Computed values

Q: What does B2GP-PLYP-D3(BJ)//ωB97X-D3(BJ) give for the gas-phase dissociative ionization e⁻ + YCl3(NMe3) → YCl2(NMe3) + Cl⁺ + 2 e⁻ (remark: not checked against measurements)?
A: The reaction threshold energy from thermochemistry at 0 K is 18.68 eV.

Q: What does HSE06 ΔSCF give for an O atom (bonded to 1 Si at 1.57 Å and 1 Hf at 2.10 Å with an angle of 139°; 2.6 Å from the defect's centre; 1.8 Å into the amorphous SiO2 from the SiO2/HfO2 interface nearest the channel's lower face) at interstitial H (charge -1; 2.0 Å into the amorphous SiO2 from the Si0.75Ge0.25/SiO2 interface at the channel's lower face) in a stack of HfO2/SiO2 on s-Si0.75Ge0.25(001) (pseudomorphic to Si) (remark: atoms' shifts narrowly missed their lab check; one small model of the interface; the alloy is an ordered stand-in; atoms move off their sites)?
A: The ΔBE (O 1s, same atom, with defect minus without) is -2.38 eV.

Q: What does r²SCAN give for a Zn atom (bonded to 4 O; 1.75 Å from the defect) at an O vacancy with one H 4.2 Å away (charge -1; as H on metal; the missing O was bonded to 2 In and 2 Ga; the metals nearest to the vacant site are In at 1.6 Å, Zn at 1.8 Å, Ga at 1.9 Å, Ga at 3.1 Å and Ga at 3.6 Å) in In-Ga-Zn oxide (amorphous, 2:3:1 metal atomic ratio) (remark: such values missed their lab check; a learned potential made the glass; it may ionize in a larger cell; metals trap two of the electrons, and in HSE06 such forms are almost never as stable as charge +1)?
A: The QCC C_Q for Zn-67 is -15.2 MHz and the electric-field-gradient (EFG) asymmetry η is 0.36.

Task: estimate the DD-r2SCAN result for a mercury-for-titanium substitution (HgTi) in rutile (TiO2) (spin state with total moment 0 μB for defect charge 0 and 1 μB for defect charge -1, metastable form of the defect at charge 0) (remark: one charge is never the lowest (negative U); depends on the cell's size; such barriers missed their lab check, and real ones can be far lower).
Answer: electron capture barrier Eb (classical, CCD, initial charge state q = 0) 0.64 eV and nonradiative electron capture barrier in the Marcus approximation, charge state 0 before capture 0.80 eV

Task: estimate the r2SCAN+rVV10 result for HfS2 (P-3m1) with As on 1.04% of the S sites (3.1×10²⁰ cm⁻³) (bulk layered crystal, periodic array of neutral dopants, at the undoped r2SCAN+rVV10 lattice, site symmetry 3m) (remark: not checked against measurements).
Answer: interatomic distance from As averaged over its first nearest neighbors (1NN) 2.660 Å, As offset from the regular lattice position 0.17 Å, net magnetic moment per dopant 1 μ_B and average distance from the original host atom to its nearest neighbors before substitution 2.539 Å

Q: What does optB88-vdW//rev-vdW-DF2 give for the reaction Rh(EtCp)(chd)* → Rh(chd)* + (EtCp)* on Rh(211) precovered with 1.1 (EtCp) per nm² (1.78 nm² cell, chd: 1,3-cyclohexadiene) (remark: the same calculation in rev-vdW-DF2 missed its lab check on clean surfaces' barriers; DFT didn't follow the whole path; the clean surface's value is doubtful)?
A: The change in transition-state energy from the clean surface, with both energies relative to the gas is 0.34 eV.

Task: estimate the PBEsol ΔSCF on HSE06 geometries result for a Si atom (bonded to 3 C at 1.87 to 1.99 Å; 1.9 Å from the defect's centre; 1.8 Å into the 4H-SiC from the interface) at a C vacancy (charge 0; 3.7 Å into the 4H-SiC from the interface) in a stack of SiO2 on 4H-SiC(1-100) (remark: atoms' shifts narrowly missed their lab check; one small model of the interface; the frozen core made Si's shifts 12% too large in test molecules).
Answer: ΔBE (Si 2p, same atom, with defect minus without) -0.57 eV, initial-state part of the defect-induced Si 2p BE shift (same atom, with vs. without the defect) 0.00 eV and contribution of final-state screening to the silicon 2p XPS shift compared with the same atom without the defect -0.57 eV

Q: What does HSE06 give for a-InGaZnO (In:Ga:Zn = 1:3:6) with one O atom replaced by F (O site, d(O–In) = 2.12, 2.29, 2.41 Å and d(O–Zn) = 2.15 Å in the defect-free structure) (remark: a learned potential made the glass; not checked against measurements; one site in one model)?
A: The Fermi level, counted upwards from the conduction band minimum, at which the ion takes two electrons and parts into a neutral O vacancy and a distant ion (charge +1) is 0.41 eV.

Q: What does RPBE ΔSCF on r2SCAN+rVV10 geometries give for a surface Pt atom (bonded to 9 Pt, and to C of the adsorbate; 0.1 Å above the adsorbate-free surface's top heavy atom; one of 5 alike) beside the adsorbed product of the step W(CO)6 → W(CO)5* + CO* on uncovered (111) face of platinum (coverage 0.94 × 10¹⁴ cm⁻²) (remark: its lab check passed, but had no case like this; the program warned about the relaxation's electronic state; the product may have lower forms)?
A: The Pt 4f7/2 core-level binding energy relative to EF (calibrated against one experimental peak) is 71.13 eV and the Pt 4f7/2 core-level shift with respect to the substrate line is 0.06 eV.

Task: estimate the HSE06 result for an O atom (bonded to 2 Al at 1.76 to 1.78 Å and 1 Ga at 1.85 Å; 2.0 Å from the defect's centre; 0.5 Å into the amorphous Al2O3 from the interface) at an O vacancy (charge +2; 1.9 Å into the amorphous Al2O3 from the interface) in a stack of Al2O3 on InGa3Zn2O8 (both amorphous) (remark: one small model of the interface).
Answer: O IAO charge (ground state) -0.87 e

Q: What does r2SCAN-D4//ωB97X-D3(BJ) give for the gas-phase dissociative ionization e⁻ + Zr(OMe)4(SMe2) → Zr(OMe)4 + Me2S⁺ + 2 e⁻ (remark: not checked against measurements)?
A: The reaction threshold energy from thermochemistry at 0 K is 8.79 eV.

Q: What does ωB97M-V//r2SCAN+rVV10 give for the etch step *Zn + *OH + HF(g) → *Zn-F + H2O(g) (HF turning OH into H2O, with its F going to Zn) on a-InGaZnO4 with 6.9 OH/nm² (1.16 nm² supercell) (remark: not checked against measurements; one patch of a glass that a learned potential made; the saddle covers only part of the step; the surface is metastable, as it has a lower form)?
A: The intrinsic activation energy (relative to the adsorbed reactant) is 0.04 eV, the transition-state energy relative to the separated reactants is -0.79 eV and the backward barrier from the adsorbed product state is 0.45 eV.

Task: estimate the r2SCAN + one-dimensional multiphonon theory with HSE06 coupling result for Ga on Sn's site in rutile SnO2 (P42/mnm) (net spin 1 μB at charge 0 and 0 μB at charge -1) (remark: from an extrapolated curve; near or past the s-wave limit, so it only shows fast capture; such values missed their lab check badly, and real capture can be far faster).
Answer: σp (direct multiphonon, 300 K, q = -1) 6.4e-14 cm²

Task: estimate the LAK with a full core hole on r2SCAN geometries result for an O atom (neighbours Ga at 1.87 Å (which has 4 O), Zn at 1.99 Å (4 O), Zn at 2.14 Å (4 O), Ga at 2.14 Å (5 O)) in In-Ga-Zn oxide (amorphous, 3:1:2 metal atomic ratio) (defect-free, melt-quenched sample 5, broadened by 1 eV, energy scale aligned to the experimental peak of ZnO) (remark: such values missed their lab check; a learned potential made the glass).
Answer: oxygen K-edge photoabsorption onset (defined by σ reaching 0.25 Mb) 532.58 eV, centre of gravity of the oxygen K-edge X-ray absorption spectrum over 528–548 eV 538.27 eV, O K-edge XANES peak energy (peak 1 of 4) 534.8 eV, O K-edge absorption peak energy (2nd of 4 peaks) 537.4 eV, energy of the 3rd of 4 peaks in the O K-edge XAS spectrum 542.3 eV and X-ray absorption peak energy Ep (O K edge, 4th of 4 peaks) 546.2 eV

Q: What does rev-vdW-DF2 give for gaseous Cu2(C6H6F9O3P)4(O2CCF3)2 (C6H6F9O3P has SMILES FC(F)(F)COP(OCC(F)(F)F)OCC(F)(F)F) (from the crystal with space group P21/c, 2 formula units per primitive cell, an ordered model of a disordered crystal)?
A: The total dipole moment μ_tot is 1.84 D, the lowest harmonic wavenumber is 4 cm^-1, the average length of the Cu–O bonds is 2.053 Å and the average length of the Cu–P bonds is 2.208 Å.

Q: What does r²SCAN give for a niobium-for-titanium substitution (NbTi) in antiferrodistortive SrTiO3 (net charge +1 e)?
A: The average Bader charge of 6 O atoms 2.0 Å from the defect center is -1.31 e, the average Bader charge of 8 Sr atoms 3.4 Å from the defect center is 1.63 e, the Bader charge on a single Ti atom at 3.9 Å from the defect centre is 2.30 e and the average Bader charge of 2 O atoms 4.3 Å from the defect center is -1.30 e.

Q: What does r²SCAN give for an O atom (bonded to 4 In; to 5 In without the defect; 2.74 Å from the defect) at an O vacancy holding one H (charge +1; as H on metal; the missing O was bonded to 3 In and 1 Ga; nearest metals Ga at 1.8 Å, In at 2.2 Å, In at 2.3 Å, In at 2.8 Å and Ga at 3.4 Å) in indium gallium oxide (amorphous, 3 In per 1 Ga) (remark: not checked against measurements; a learned potential made the glass; without the cell's charged background, about 0.2 eV higher per unit of positive charge; with the core hole its sign may differ)?
A: The O 1s binding energy shift in the initial-state approximation, relative to the O mean in the pristine film is 0.17 eV and the O 1s binding energy shift in the initial-state approximation, relative to the same atom without the defect is 0.20 eV.

Task: estimate the collision-limit rate theory on PW6B95-D3(BJ)//ωB97X-D3(BJ) result for the protolytic elimination of HBr from ScBr3 + PH3 to form Sc(PH2)Br2 in the gas phase (remark: the same calculation in ωB97M-V missed its lab check on rates; no saddle was found, and the real rate may be far lower).
Answer: common logarithm of an upper bound on the second-order rate coefficient in cm³ molecule⁻¹ s⁻¹ at 100 °C in the infinite-pressure limit -30.3, common logarithm of an upper bound on the second-order rate coefficient in cm³ molecule⁻¹ s⁻¹ at 200 °C in the infinite-pressure limit -25.6, common logarithm of an upper bound on the second-order rate coefficient in cm³ molecule⁻¹ s⁻¹ at 300 °C in the infinite-pressure limit -22.5 and common logarithm of an upper bound on the second-order rate coefficient in cm³ molecule⁻¹ s⁻¹ at 400 °C in the infinite-pressure limit -20.3

Q: What does one-shot HSE06 on r2SCAN+rVV10 orbitals and geometries give for a free-standing (110) film of 6 cation layers cut from rutile (P42/mnm) TiO2 (2×1 cell, bare, doped with 1 Hf for Ti per 38 Å² cell, dopants in the middle layers) (remark: not checked against measurements; the k-mesh can miss a band edge)?
A: The higher of the two faces' vacuum levels minus the valence band edge energy is 8.41 eV and the ionization potential (IP) at the face with the lower vacuum level is 8.19 eV.

Task: estimate the r²SCAN result for cobalt diffusing by the vacancy mechanism in cubic Mo3Al (Pm-3n) (Mo-substitutional, in a pair with V_Mo, rich limits at Δμi = 0 or zero vacancy formation energy, whichever is reached first, without other compounds) (remark: this method missed its lab check; an upper bound; diffusion in real samples may be far faster).
Answer: activation energy for diffusion including vacancy formation in the molybdenum-rich limit 6.02 eV and activation energy for diffusion including vacancy formation in the aluminum-rich limit 5.68 eV

Q: What does RPBE//rev-vdW-DF2 give for adsorbed AlCl3 on the Al/Sc-terminated (111) surface of Al3Sc at a cyclopentadienyl precoverage of 3.0 nm⁻² (supercell area of 2.03 nm²) (remark: the same calculation in rev-vdW-DF2 missed its lab check on clean surfaces; the surface itself rearranges; may include a further rebuilding of the surface)?
A: The E_ads (negative if bound) is -0.13 eV.

Q: What does B3LYP-D4/C-PCM give for the third transition state in the aqueous cleavage of the Ge-Si bond of Ge(SiH3)2(OH)-SiH3 (a cluster model of SiGe) by water (helped by NH3) (3 further explicit waters, etchant at 1 mol/L, associative path; at this point: H transfer)?
A: The germanium–silicon separation along the bond to the leaving group is 4.141 Å and the imaginary-mode frequency νi (magnitude) is 1127 cm^-1.

Q: What does r2SCAN on r2SCAN+rVV10 geometries give for Y_Hf at the 180° domain wall on (010) in polar orthorhombic HfO2 (space group Pca2_1) (with the tetragonal pattern reversed and the polar layers in register, which is locally Pbca, at -2% biaxial strain across the polar axis, charge -1, defect at (0, 0, 0) of the non-polar parent's cell, one defect per 52 Å² of wall, wall moving with oxygen crossing the cation plane) (remark: not checked against measurements)?
A: The energy barrier for moving the defect-free domain wall over the same wall area is 0.758 eV.

Q: What does optB86b-vdW on r2SCAN geometries give for iron diffusing by the vacancy mechanism in cubic TiC (Fm-3m) (C-substitutional, in a pair with V_C, rich limits at Δμi = 0 or zero vacancy formation energy, whichever is reached first, without other compounds) (remark: the same calculation in r2SCAN missed its lab check; a lower path may be missing; diffusion in real samples may be far faster)?
A: The activation energy for diffusion including vacancy formation in the titanium-rich limit is 1.89 eV and the activation energy for diffusion including vacancy formation in the carbon-rich limit is 2.75 eV.

Task: estimate the r2SCAN+rVV10 result for a free-standing (111) film of 6 cation layers cut from cubic (fluorite, Fm-3m) CeO2 (1×2 cell, bare, doped with 1 Zr for Ce per 102 Å² cell, dopants in the outermost cation layer) (remark: not checked against measurements).
Answer: mean Δ bond vector, doped vs undoped, in cation layer 1 from the dopant-side face 0.08 Å, mean Δ bond vector, doped vs undoped, in cation layer 2 from the dopant-side face 0.03 Å, mean Δ bond vector, doped vs undoped, in cation layer 3 from the dopant-side face 0.01 Å, mean Δ bond vector, doped vs undoped, in cation layer 4 from the dopant-side face 0.00 Å, mean Δ bond vector, doped vs undoped, in cation layer 5 from the dopant-side face 0.00 Å and mean Δ bond vector, doped vs undoped, in cation layer 6 from the dopant-side face 0.00 Å

Task: estimate the r2SCAN+rVV10 result for antipolar orthorhombic (Pbca) Hf0.5Zr0.5O2 with La on 3.12% of the cation sites, Gd on 3.12% of the cation sites and compensating vacancies on 1.56% of the O sites (stress-free, one quasi-random Hf15Zr15LaGdO63 cell) (remark: not checked against measurements).
Answer: shortest cell edge in the pseudocubic setting 5.031 Å, middle pseudocubic lattice parameter 5.102 Å and length of the longest pseudocubic cell edge 5.264 Å

Task: estimate the LDA + Kubo-Greenwood on PBEsol geometries result for a random distribution of Sb on the Ta sublattice of cubic Ta (Im-3m) (3.0 defects per 100 lattice sites, static lattice, directionally averaged).
Answer: residual electrical resistivity 20.0 μΩ·cm and residual electrical resistivity normalized by defect concentration 6.7 μΩ cm per % of sites

Task: estimate the r²SCAN result for polar orthorhombic (Pca21) ZrO2 with S on 3.12% of the anion sites (stress: 0, cell: Zr32O62S2, polarization reversal path: lowest found without constraints, formula units switched: 32) (remark: not checked against measurements).
Answer: energy barrier for polarization reversal 31.9 meV per formula unit

Task: estimate the r2SCAN ΔSCF on r2SCAN+rVV10 geometries result for an F atom (in F5W; bonded to W) of the adsorbed product of the step O-H* + WF6 → O-WF5* + HF on Ge(100)-(2×1), with one OH and one H on each dimer, and every OH on the same side of the row (coverage 0.78 per nm²) (remark: its lab check passed, but had no case like this; the product may have lower forms; less sure, as electrons probably drifted into a level that the hole pulls down).
Answer: EB(F 1s) (adsorbate-free surface E_vac = 0, calibrated to one experimental line) 689.53 eV

Task: estimate the HSE06 result for S on O's site in alpha-Al2O3 (R-3c).
Answer: shortest S–O bond length, q = +5 1.52 Å and distance of the S atom from the lattice site, charge +5 1.37 Å

Task: estimate the LAK on r2SCAN geometries result for a Zn atom (neighbours O at 1.97, 1.98 and 1.99 Å; H at 1.63 Å; nearest metal Zn at 2.85 Å; 1.63 Å from the defect) at an O vacancy holding one H (charge -1; as H on metal; the missing O was bonded to 5 Zn; nearest metals Zn at 1.8 Å, Zn at 1.9 Å, Zn at 2.1 Å, Zn at 2.2 Å and Zn at 2.3 Å) in indium zinc oxide (amorphous, 1 In per 2 Zn) (remark: such values missed their lab check; a learned potential made the glass; it may ionize in a larger cell; metals trap two of the electrons, and in HSE06 such forms are almost never as stable as charge +1; the sign means little, as η is near 1).
Answer: QCC C_Q for Zn-67 15.6 MHz and electric-field-gradient (EFG) asymmetry η 0.95

Task: estimate the CCSD(T)//ωB97X-D3(BJ) result for the gas-phase ion-pair formation e⁻ + S(NHMe)(NEtMe) → S(NEtMe)⁻ + NHMe⁺ (rearranged) + e⁻ (remark: not checked against measurements).
Answer: reaction threshold energy from thermochemistry at 0 K 6.93 eV